MVS predicts that a neutral Ir vacancy in V6IrGe (Pm-3) (32-atom cell) has a density of states within about 0.4 eV of the Fermi level of 1.036 states/eV per atom.